{"formula": "Li5CdO3", "sg": "P2/c", "xc": "a calculation of effective masses (r2SCAN on HSE06's structure, without spin-orbit coupling)", "average hole effective mass [m_e]": 1.14, "conduction-band density of states effective mass [m_e]": 2.70, "minimum directional electron effective mass [m_e]": 0.45, "vertical energy gap from the conduction band edge to the next band up [eV]": 0.69, "hole density-of-states effective mass [m_e]": 1.58, "effective hole mass mh* along the direction of smallest mass [m_e]": 0.69}
{"formula": "Hg2AlPSe2", "sg": "Cmc21", "xc": "HSE06", "computed lowest direct bandgap [eV]": 1.42, "ρ_calc [g/cm³]": 6.60}
{"formula": "Sr2AlSbO6", "sg": "Fm-3m", "xc": "HSE06", "computed lowest direct bandgap [eV]": 4.25, "ρ_calc [g/cm³]": 5.97, "formation energy ΔEcp relative to the most competing phases [meV/atom]": -3}
{"formula": "In3TaSe2", "sg": "P-6m2", "case": "wavelength: 633, thickness: 10", "xc": "PBEsol, from the optical spectrum", "Drude plasma frequency [eV]": 5.25}
{"formula": "Sr2MgSi", "sg": "P4/nmm", "xc": "r2SCAN, from the Fermi surface", "mean free-carrier plasma frequency ωpl [eV]": 1.82}
{"formula": "HfTi2Sb", "sg": "Cmcm", "xc": "r²SCAN", "ρ_calc [g/cm³]": 8.79, "formation energy ΔEcp relative to the most competing phases [meV/atom]": 53, "cohesive energy Ec [eV per atom]": 4.97, "total DOS at the Fermi energy [per eV per atom]": 0.78}
{"formula": "Hg2CdTe2I2", "sg": "I2_12_12_1", "xc": "r2SCAN+rVV10", "atomic volume [A^3/atom]": 35.7}
{"formula": "A15 Nb3Ge", "sg": "Pm-3n", "xc": "r²SCAN", "remark": "the magnetic order is undecided", "net magnetization [μB/atom]": 0.13}
{"formula": "Na2Ca5I12", "sg": "P-1", "xc": "r²SCAN", "ρ_calc [g/cm³]": 3.74, "formation energy ΔEcp relative to the most competing phases [meV/atom]": 19, "cohesive energy Ec [eV per atom]": 3.22}
{"formula": "LiZn2", "sg": "I4/mmm", "xc": "r²SCAN", "atomic volume [A^3/atom]": 13.8}
{"formula": "NaPdTe", "sg": "F-43m", "xc": "r²SCAN", "ωln [meV]": 9.4, "λL (clean limit, r2SCAN) [nm]": 51, "ξ0 (clean limit, r2SCAN) [nm]": 440, "spread of SC gap Δ(k) over the FS, r2SCAN [%]": 21, "twice the first moment of the Eliashberg function α²F(ω) in r2SCAN [meV²]": 64}
{"formula": "Sr3Ga2As4", "sg": "C2/c", "xc": "r²SCAN", "remark": "without LO-TO splitting", "highest optical phonon frequency at Γ [cm-1]": 238}